First-principles data

r²SCAN gives Si in the Cu (fcc) Σ7 (111) twist grain boundary (substitutional (Cu replaced), solute loading 0.86 atoms per nm²) (remark: the solute changed the boundary's structure) a nearest-neighbor Si-Cu distance (shortest) of 2.43 Å, a Bader charge on the silicon solute of 0.10 e and an extra boundary-normal displacement of the grains compared with the clean boundary (positive = expansion) of 0.00 Å.
RPBE//rev-vdW-DF2 predicts that the reaction Ir(hfac)(CO)2* → Ir(hfac)(CO)* + CO* on Ir(111) precovered with 7.4 Si per nm² (1.61 nm² cell, hfac: hexafluoroacetylacetonate) (remark: the barrier may be too high, as the path starts above the reactants' lowest state; it binds differently on the clean surface) has a change in apparent activation energy relative to the clean surface, both measured from the gas phase of 0.09 eV.
LAK on r2SCAN geometries predicts that MgZnO2:In (Pmc2₁, No. 26) with In substituting for 3.12% of the Mg (6.6×10²⁰ cm⁻³) (periodically doped ordered alloy, neutral impurities, r2SCAN cell parameters from before doping, excluding SOC) (remark: not checked against measurements) has a doped-to-undoped band velocity ratio at the Fermi surface, corrected for supercell band folding of 0.94, a spectral weight of the unfolded band at the Fermi surface of 77 %, a relative In weight in the band's Fermi-surface states of 15 % and a Fermi-surface band character from the original atom on the dopant site, before substitution of 0.3 %.
r2SCAN molecular dynamics gives the recoil ejection of Cl from the surface of clean Si(100)-p(2×2) buckled-dimer surface after addition of 6.8 HCl per nm² (kick along the outward normal to the Cl atom, which has 1 Cl-Si bond to the surface and is outermost, 1.18 nm² cell at 0 K, one trajectory after a recoil of 4.811 eV, the departing fragment being the kicked atoms with any ligands that hung on them, less any that have broken away) a maximum restoring force on the departing fragment of 2.76 eV/Å and a rise of the departing fragment at the maximum attractive force of 1.96 Å.
rev-vdW-DF2 gives the band of the antisymmetric C-H stretch of CH3 bonded to C (2 modes per cell) at the reacting site after the step N-Hf(NH2)(NEtMe)2* + NH3 → N-Hf(NH2)2(NEtMe)* + HNEtMe (earlier: Hf(NEtMe)4 binds at N-H and loses NEtMe as HNEtMe, then NH3 replaces the grafted group's NEtMe with NH2, releasing HNEtMe) on β-Si3N4(0001) with 6.0 NH2/nm² and 6.0 NH/nm² (slab model with a cell area of 1.5 nm²) (remark: the product may have lower forms) an average length of the bonds undergoing the stretching vibration of 1.102 Å.
rev-vdW-DF2 with spin-orbit coupling gives a parallel bilayer of H-WTe2 on GaS in AbbA CaC stacking (stacking notation starts at the bottom, capitals mark anions, common in-plane lattice imposed on the layers) (remark: not checked against measurements) a calculated energy gap of 0.72 eV.
rev-vdW-DF2 predicts that the surface reaction SiHCl3* → SiCl3* + H* over IrSi(011), Si-terminated, axes b < a < c, with a preadsorbed Cl density of 7.6 per nm² (periodic surface cell of 1.57 square nanometres) (remark: the layer rearranges into a higher form than its reference, and a lower one may exist) has a dTS(Si-H), breaking bond of 1.63 Å, a magnitude of the TS imaginary frequency with the slab atoms held fixed of 108 1/cm, a q_ads(TS), net Bader charge of 0.03 e and a ΔE_ZPE‡ for the forward reaction of -0.05 eV.
r2SCAN+rVV10 gives antipolar orthorhombic (Pbca) HfO2 with Y on 9.38% of the cation sites and V on 9.38% of the cation sites (stress-free, one quasi-random Hf26Y3V3O64 cell) an average effective coordination number of Y of 6.8, a mean interatomic distance from Y to its bonded neighbors of 2.259 Å, an average effective coordination number of Hf of 6.8, a mean interatomic distance from Hf to its bonded neighbors of 2.130 Å, an average effective coordination number of V of 5.1 and a mean interatomic distance from V to its bonded neighbors of 1.903 Å.
ωB97X-D3(BJ) predicts that gaseous MnCp(CO)2(OH2) (name: aquadicarbonyl(cyclopentadienyl)manganese) has a Cg–Mn–O angle (Cg = Cp ring centroid) of 119 °.
r2SCAN+rVV10//rev-vdW-DF2 gives the TiSi2(131) surface step Ti(CH3)(ad) → Ti(CH2)(ad) + H(ad) (Strukturbericht C54, Si/Ti-terminated, cell edges a < b < c) (remark: the same calculation in rev-vdW-DF2 missed its lab check) an activation energy from the adsorbed reactant of 1.13 eV.
DD-RSH-CAM predicts that a C interstitial (C_i) in alpha-tellurium dioxide (P41212) (remark: this charge state isn't settled) has a nearest-neighbour C–O distance, charge state +1 of 1.25 Å.
HSE06-D3(BJ)//r2SCAN+rVV10 predicts that the reaction Cu* + NMe3(g) → Cu(NMe3)* at a top Cu atom (originally bonded to 3 Cl) on CuCl (110) (in-plane supercell area: 1.60 nm2) (remark: not checked against measurements; the whole slab distorted, so it may not be the real surface) has a ΔE_uptake of the ligand of -0.89 eV.
ωB97X-D3(BJ) predicts that gaseous PtH(GeH3)Cl2(CO) (remark: a species has a lower, rearranged form) has an electric dipole magnitude of 5.98 D.
r2SCAN+rVV10//rev-vdW-DF2 predicts that the reaction CH3NCH2* → CH3N* + CH2* on Al/Cu-terminated θ-CuAl2(101) (remark: not checked against measurements) has a ΔrE for separately adsorbed species of -0.24 eV.
r²SCAN gives single-layer GeSe with the SnS-type structure (in a form that is relaxed from a start with the two planes slid opposite ways, and the metals close together between the chalcogens, on the polar form's lattice) (remark: not checked against measurements; the gap closes away from the polar form, so it's sensitive to the k-mesh) a relative energy (polar phase set to zero) of -36.27 meV per 4-atom cell.
HSE06//r2SCAN+rVV10 predicts that a restructured, hydroxylated tetragonal-phase SrTiO3(001) slab, SrO-terminated, with OH bridging pairs of Sr and lattice OH, 6.6 OH per square nanometre swapped for F (in-plane supercell area: 1.21 nm2) has a vacuum-level shift ΔE_vac from the unmodified surface, with the slab-interior potential as reference of 1.55 eV.
binary-encounter-Bethe (BEB) theory on G0W0 levels//ωB97X-D3(BJ) predicts that gaseous SnF2(OH)2 (name: difluorodihydroxotin) (remark: this method missed its lab check) has a total electron ionization (EI) cross-section maximum of 9.18 Å².
HSE06 gives Sn in place of Ga near the interface of amorphous SiO2 atop amorphous InGaZnO4 in model 2 (a-InGaZnO4 side, 3.9 Å from interface 1, site with 4 O nearest neighbors) (remark: one site in one model) a net spin magnetic moment in charge state +1 of 0.00 μB, a minimum bond length at the Sn atom (Sn–O bond), charge state +1 of 1.990 Å and a q_IAO(Sn), charge state +1 of 1.75 e.
rev-vdW-DF2//r2SCAN+rVV10 gives the reaction Hf* + 4 F* + CF3COOH(g) → Hf vacancy + HfF3(CF3COO)(g) + HF(g) at a top Hf atom (originally bonded to 6 F; already out on the surface, 6.3 Å from its lattice site) on fluorinated (-111) surface of monoclinic HfO2 with 18.3 F atoms per nm² (1.31 nm² cell of a rebuilt version of the surface) (remark: r2SCAN+rVV10 missed its lab check on which materials etch; the surface has many rebuilt forms, and lower ones may exist; the surface is metastable, as it has a lower form) an overall reaction energy per removed atom of 2.33 eV.
optB88-vdW//rev-vdW-DF2 predicts that SiH2I2 adsorbed on the silicon-terminated (112) face of tetragonal WSi2 already covered with 8.0 chlorine atoms per square nanometer (periodic surface cell of 1.24 square nanometres) (remark: the same calculation in rev-vdW-DF2 missed its lab check on clean surfaces; the surface itself rearranges; the layer rearranges into a lower form than its reference; the layer has a lower arrangement that the search missed; may include a further rebuilding of the surface) has an adsorption energy (negative values indicate binding) of -0.59 eV and a ΔE_ads relative to the clean surface (positive = weaker adsorption) of 0.12 eV.
r²SCAN predicts that Si at the In position (Si_In) in CuAu-I ordered In0.5Ga0.5As (In and Ga in alternate (001) planes (the real alloy is mostly random), charge +1, D2d symmetry, local vibrational mode: the highest of 2) has a fraction of the mode's kinetic energy localized on the defect's Si atom of 0.83, a kinetic energy distribution (KED) fraction for the most strongly contributing of 4 As atoms located 2.42 Å from the defect Si of 0.04, a fraction of the mode's kinetic energy on an As atom 2.42 Å from the defect's Si (2nd largest fraction among 4 such atoms) of 0.04, a fractional contribution to the mode's kinetic energy from the 3rd largest contributor of 4 arsenic atoms 2.42 Å from the defect's silicon of 0.04, a weight in the mode's kinetic energy distribution (KED) of a single As at 2.42 Å from the defect Si, 4th highest of 4 such atoms of 0.04 and an inclination to the c axis of the motion of the silicon atom in the defect of 1 °.
one-shot HSE06 on r2SCAN+rVV10 orbitals and geometries predicts that a free-standing (110) film of 6 cation layers cut from non-polar orthorhombic (Pbcn) ZrO2 (indexed on a 5.0 × 5.6 × 5.2 Å cell, bare, held to its symmetry) (remark: not checked against measurements; the Pbcn crystal isn't quite a minimum; keeps its phase only while its symmetry is held) has a specific surface energy (mean of both faces) of 1.39 J/m² and an energy with respect to the bulk monoclinic (P21/c) phase of 390.1 meV per cation.
HSE06 predicts that interstitial H near the orthorhombic HfO2(100)/amorphous SiO2 interface (depth of 1.5 Å in amorphous SiO2 from interface 2, 1 O neighbor(s) in charge state +1, 1 Hf and 1 Si neighbor(s) in charge state -1) (remark: one site in one model; its depth differs with its charge; this method missed its lab check) has a (+1/-1) charge transition level above the VBM of orthorhombic HfO2 of 4.47 eV, a (+1/-1) transition level below the conduction band minimum of orthorhombic HfO2 of 1.56 eV, a (+1/-1) charge transition level above the VBM of amorphous SiO2 of 4.92 eV and a trap depth below the conduction band of amorphous SiO2, +1/-1 transition of 2.56 eV.
r²SCAN gives Sr at the Li position (Sr_Li) in ferroelectric lithium tantalate a net atomic charge of Sr from Bader analysis, defect charge state +1 of 1.57 e.
PBEsol ΔSCF on r2SCAN+rVV10 geometries predicts that a C atom (in C8H19HfN2; bonded to 2 H, N and C; one of 3 alike) of the adsorbed product of the step O-Hf(NEt2)3* → O-Hf(NEt2)(NEtCHMe)* + HNEt2 (earlier: Hf(NEt2)4 binds at O-H and loses NEt2 as HNEt2) on α-cristobalite SiO2(101) with 4.9 single silanols per nm² (coverage 0.61 per nm²) (remark: not checked against measurements; the product may have lower forms) has a core-level C 1s binding-energy shift (relative to C bonded to 2 H, N and C in gaseous Hf(NEt2)4, a mean over 8 such atoms) of -0.07 eV.
HSE06 on r2SCAN geometries predicts that an In atom (bonded to 5 O; 3.89 Å from the defect) at an O vacancy (charge +2; the missing O was bonded to 4 In; nearest metals In at 2.3 Å, In at 2.5 Å, In at 2.5 Å, In at 2.7 Å and In at 3.7 Å) in In2O3 (amorphous) (remark: such values missed their lab check, which had only other elements; a learned potential made the glass) has a C_Q(¹¹⁵In) of -239 MHz.
LAK on r2SCAN geometries predicts that an In atom (bonded to 6 O; 3.65 Å from the defect) at interstitial H (charge -1; as a hydroxyl; nearest metals In at 2.7 Å, In at 2.8 Å, Zn at 2.9 Å, In at 3.2 Å and In at 3.3 Å) in amorphous phase of In-Ga-Zn-O with 10:1:1 cation stoichiometry (remark: such values missed their lab check, which had only other elements; a learned potential made the glass; it may ionize in a larger cell; metals trap two of the electrons, and in HSE06 such forms are almost never as stable as charge +1) has a C_Q(¹¹⁵In) of 275 MHz.
rev-vdW-DF2 predicts that gaseous ErC14H19O, the monomer of Er2(OtBu)2(C5H5)4 (from the P21/c crystal, 2 f.u. per primitive cell) has a magnitude of the molecular dipole of 0.21 D and a lowest ω_harm of 4 1/cm.
r²SCAN predicts that an In atom (bonded to 5 O; to 6 O without the defect; 2.58 Å from the defect) at an O vacancy with one H 2.1 Å away (charge -1; as H on metal; the missing O was bonded to 2 In and 2 Zn; the metals nearest to the vacant site are Zn at 1.7 Å, In at 2.0 Å, Zn at 2.3 Å, In at 2.6 Å and Zn at 2.6 Å) in amorphous indium-zinc oxide (1:3 In:Zn) (remark: such values missed their lab check, which had only other elements; a learned potential made the glass; it may ionize in a larger cell; metals trap two of the electrons, and in HSE06 such forms are almost never as stable as charge +1) has a C_Q(¹¹⁵In) of 310 MHz and a quadrupolar asymmetry parameter ηQ of 0.17.
r²SCAN predicts that a Ga atom (bonded to 4 O; 2.01 Å from the defect) at an O vacancy (charge +2; the missing O was bonded to 2 In and 2 Ga; nearest metals Ga at 2.0 Å, Ga at 2.1 Å, In at 2.6 Å, In at 2.7 Å and In at 3.6 Å) in amorphous indium-gallium oxide (3:1 In:Ga) (remark: not checked against measurements; a learned potential made the glass; without the cell's charged background, about 0.2 eV higher per unit of positive charge; with the core hole its sign may differ) has a Ga 1s XPS binding energy shift (initial-state approximation) referenced to the mean of all Ga sites in the defect-free film of 0.19 eV and an initial-state gallium 1s core-electron binding energy minus that of the same atom without the defect of 0.22 eV.
optB88-vdW//rev-vdW-DF2 gives the reaction ZrCl2* + H* → ZrCl* + HCl* on Al-terminated D023-ZrAl3(110) (remark: this method puts whole depositions too far uphill) a ΔrE for separately adsorbed species of 1.98 eV.
r2SCAN+rVV10 predicts that B2H6 adsorbed on GaN(0001) with NH2 on 3/4 of the top Ga atoms and NH3 on the remaining 1/4 (not dissociated, surface concentration 0.95E14 cm-2) (remark: not checked against measurements; the slab has an unscreened polarization field) has an E_ads (negative for stable adsorption) of -0.27 eV.